Calculated properties

- tetragonal titanium selenide Ti5Se4 in No. 87, cadmium incorporated on the titanium sublattice (Cd_{Ti}) (7-fold site), 1 out of 15: PBEsol average DOS within approximately ±0.4 eV of the Fermi level 0.718 states/eV per atom
- hexagonal Sc-Hf-Pt-In compound ScHfPt4In2 in No. 187: r²SCAN average DOS within approximately ±0.4 eV of the Fermi level 0.487 states/eV per atom
- tetragonal Ru-Al compound Ru2Al3 in No. 139, manganese incorporated on the aluminum sublattice (Mn_{Al}) (next to 6 Al and 8 Ru), 1 out of 15: AM05 average DOS within approximately ±0.4 eV of the Fermi level 0.354 states/eV per atom, spin polarization ratio near the Fermi energy 2.40 %, net μ_spin per cell 2.789 μ_B, largest on-site spin moment 2.858 μ_B
- monoclinic Pd-Au compound Pd8Au3 in No. 12, silver incorporated on the gold sublattice (Ag_{Au}) (next to 12 Pd), 1 out of 9: r²SCAN average DOS within approximately ±0.4 eV of the Fermi level 1.341 states/eV per atom
- orthorhombic ordered V3Sn0.25Ge0.75 in No. 47, arsenic incorporated on the germanium sublattice (As_{Ge}) (site 2 of 2), 1 out of 6: r²SCAN+D3(BJ) average DOS within approximately ±0.4 eV of the Fermi level 1.105 states/eV per atom
- orthorhombic CaFeO8PtSr3 in No. 38: PBEsol average DOS within approximately ±0.4 eV of the Fermi level 0.260 states/eV per atom, spin polarization ratio near the Fermi energy -24.96 %, largest on-site spin moment 2.931 μ_B
- CoGa2 in P4/mmm: PBEsol average DOS within approximately ±0.4 eV of the Fermi level 0.523 states/eV per atom
- rhombohedral CN3Y8 in No. 166, hafnium incorporated on the yttrium sublattice (Hf_{Y}) (next to 3 N), 1 out of 32: MVS average DOS within approximately ±0.4 eV of the Fermi level 0.573 states/eV per atom